{"compound": "CuAl2", "space_group": "I4/mcm", "system": "cleavage fracture on (101) planes, C16-type, Al/Al cleavage, interplanar distance 1.20 Å at the cut", "method": "r²SCAN", "cleavage stress σ at an opening of 1.05 Å (unrelaxed) [GPa]": 12.7, "cleavage stress σ at an opening of 1.4 Å (unrelaxed) [GPa]": 8.86, "cleavage stress σ at an opening of 1.9 Å (unrelaxed) [GPa]": 4.80, "cleavage stress σ at an opening of 2.6 Å (unrelaxed) [GPa]": 2.08, "cleavage stress σ at an opening of 3.6 Å (unrelaxed) [GPa]": 0.62}
{"compound": "amorphous indium zinc oxide with an atomic In:Zn ratio of 2:1", "system": "O atom (bonded to 3 In; 3.56 Å from the defect) at interstitial H (charge -1; as H on metal; nearest metals Zn at 1.7 Å, In at 2.0 Å, Zn at 2.5 Å, In at 3.1 Å and In at 3.3 Å)", "method": "LAK on r2SCAN geometries", "remark": "such values missed their lab check; a learned potential made the glass; usually not the lowest form at this charge; includes a lasting rearrangement of the glass", "C_Q (e²qQ/h) of ¹⁷O [MHz]": 4.31}
{"compound": "oxidation by aqueous H2SO5 of the Si-Si bond at a (100)-like Si(OH)2-Si edge site of the H-terminated Si10 cage model of silicon", "system": "multi-step oxidation pathway, 3 extra explicit waters, 1 mol L⁻¹ pre-associated etchant", "method": "ωB97M-V/C-PCM//B3LYP-D4", "remark": "this method missed its lab check; the change with temperature is unreliable", "log10 k (Eyring, per bond, k in s⁻¹, 80 °C, 1 M preassociated etchant)": -1.7, "log10 k (Eyring, per bond, k in s⁻¹, 130 °C, 1 M preassociated etchant)": -1.3}
{"compound": "amorphous In-Ga-Zn oxide (In:Ga:Zn = 3:1:2)", "system": "O atom (bonded to 2 In and 2 Zn; 2.93 Å from the defect) at an O vacancy (charge 0; the missing O was bonded to 3 In; nearest metals In at 1.9 Å, In at 1.9 Å, In at 2.3 Å, Zn at 3.5 Å and Zn at 3.5 Å)", "method": "r²SCAN", "remark": "not checked against measurements; a learned potential made the glass; with the core hole its sign may differ", "initial-state contribution to the O 1s binding energy shift from the average over O atoms in the defect-free film [eV]": -0.19, "O 1s binding energy shift without final-state effects, relative to the same atom in the absence of the defect [eV]": 0.01}
{"compound": "rhombohedral LaAlO3", "system": "O-site F adjacent to a La vacancy, most stable configuration of each charge state", "method": "DD-r2SCAN", "remark": "not checked against measurements", "(1-/2-) defect level above the top of the valence band [eV]": 1.09}
{"compound": "α-Al2O3", "space_group": "R-3c", "system": "Al-site Hf adjacent to interstitial O, charge 0, spin 1/2, about C1 symmetry, nucleus: Hf with 7 O at 2.00 to 2.21 Å, part of the defect, 3.8 Å from the atom with the most spin", "method": "HSE", "remark": "this charge is never the stable one; the isotropic part lacks core polarization", "isotropic hyperfine coupling constant of ¹⁷⁷Hf [MHz]": 22.8, "¹⁷⁷Hf anisotropic hyperfine parameter b (A∥ = a + 2b) [MHz]": 4.00}
{"compound": "the gas-phase dissociative ionization e⁻ + GeCl2(NMe2) → GeCl2 + NMe2⁺ (rearranged) + 2 e⁻", "method": "PBE0-D3(BJ)//ωB97X-D3(BJ)", "remark": "not checked against measurements", "minimum energy thermochemically required for the reaction at 0 K [eV]": 7.14}
{"compound": "bare InP(110)", "system": "surface P atom (bonded to 3 In, and to C of the adsorbate; 0.3 Å below the adsorbate-free surface's top heavy atom) beside reacted InMe3 (split into C2H6In (on In and P) and CH3 (on P)), coverage 0.68 per nm²", "method": "r2SCAN+rVV10", "remark": "other products may be lower", "minimum bond distance r_min(P–In) [Å]": 2.54, "d_max(P–In) [Å]": 2.69, "P–C bond length to the adsorbate [Å]": 1.86}